monoclinic hafnium oxide (P2_1/c, No. 14), Sn-for-Hf substitution complexed with a La-for-Hf substitution, charge 0, spin 1/2, about C1 symmetry, nucleus: Hf with 7 O at 2.03 to 2.21 Å, 2.18 Å from the atom with the most spin by HSE06 (remark: the isotropic part lacks core polarization) -> Hf-177 isotropic HFCC -10.3 MHz, dipolar ¹⁷⁷Hf hyperfine coupling constant T (A∥ = a_iso + 2T) -0.55 MHz
gallium phosphide, O-for-P substitution complexed with a Mg-for-Ga substitution, Q = -1, S = 1/2, point group ~Cs by HSE06 -> summed spin population Σρ(Ga) 0.57 electrons, summed spin population Σρ(Mg) 0.04 electrons, summed spin population Σρ(O) 0.09 electrons, summed spin population Σρ(P) 0.29 electrons
cubic carbon (Fd-3m, No. 227), O substitutional complexed with an O substitutional, charge -1, spin 1/2, about Cs symmetry, nucleus: C with 4 C at 1.53 to 1.55 Å, 2.35 Å from the atom with the most spin by PBEsol on HSE06 geometries -> ¹³C Fermi contact term a 22.0 MHz, ¹³C anisotropic hyperfine parameter b (A∥ = a + 2b) 1.79 MHz, net unpaired spin inside the atomic Voronoi polyhedron 0.020 electrons
amorphous In-Ga-Zn oxide (In:Ga:Zn = 3:1:2), O atom (bonded to 2 In and 1 Zn; 2.14 Å from the defect) at interstitial H (charge -1; as a hydroxyl; nearest metals Zn at 2.6 Å, In at 2.8 Å, Ga at 2.8 Å, In at 2.8 Å and Zn at 2.9 Å) by HSE06 on r2SCAN geometries (remark: such values missed their lab check; a learned potential made the glass; it may ionize in a larger cell; metals trap two of the electrons, and in HSE06 such forms are almost never as stable as charge +1) -> C_Q (e²qQ/h) of ¹⁷O 4.65 MHz
unsupported ultrathin film of rutile-phase GeO2 (P42/mnm) consisting of 6 cation planes parallel to (110), 2×1 cell, bare, 2 Sc_Ge + 1 V_O per 36 Å² cell, dopants in the second cation layer by LDA on r2SCAN+rVV10 geometries (remark: not checked against measurements) -> solution energy (taking up bixbyite Sc2O3 and giving off rutile GeO2) 1.266 eV per Sc, vacuum-level offset of the doped film minus that of the undoped film (dopant-side face relative to the opposite face) -1.98 eV
arsenic dangling-bond site (2 Ga + 1 In back bonds) with extra Cl near the interface that Al2O3 forms with the (110) surface of In0.5Ga0.5As, 0.6 Å from interface 1 into the In0.5Ga0.5As, whose upper (110) face abuts Al2O3 by HISS (remark: one site in one model; the defect moves or rebonds away from this site; the site was built around H, so may be tight; a lower structure may be missing; the passivant doesn't stay bonded at the defect; its depth differs with its charge; not checked against measurements) -> E_bind of Cl (isolated-atom reference, positive = stable against loss of the atom), same charge -1 with and without the atom 2.26 eV, Cl binding energy relative to the gas-phase atom (positive when bound, E_F midway between the VBM and CBM of In0.5Ga0.5As) 2.26 eV, Cl removal energy referenced to the free atom at E_F = E_v + E_g of In0.5Ga0.5As (positive if bound) 2.62 eV
initially adsorbate-free W(110) slab with O added at an areal density of 3.5 nm⁻², recoil ejection of WO from the surface, 11.77 eV outward recoil normal to the surface applied to all of WO including shared ligands, one trajectory, 10 W-W and 2 O-W bonds to the surface, W 1.15 Å below the highest atom, A = 0.85 nm², T = 0 K, fragment tracked as kicked atoms plus retained ligands, lost pieces excluded by r2SCAN molecular dynamics -> Δz(t = 16.03 fs) of the outgoing fragment 0.53 Å, Δz(t = 33.18 fs) of the outgoing fragment 1.03 Å, Δz(t = 54.18 fs) of the outgoing fragment 1.56 Å, Δz(t = 78.18 fs) of the outgoing fragment 2.04 Å, Δz(t = 105.16 fs) of the outgoing fragment 2.53 Å, Δz(t = 141.16 fs) of the outgoing fragment 3.02 Å
orthorhombic nickel germanide (Pnma, No. 62), MnP prototype, b < a < c setting, [010] tensile loading, other stresses relaxed to zero by PBEsol (remark: not checked against measurements) -> engineering strain corresponding to the ideal tensile strength 15.9 %